DFT results

C9H13NOS2 (space group P21/m) by r²SCAN+rVV10 -> electron mass (along a) 5.8 m_e, electron mass (along b) 8.7 m_e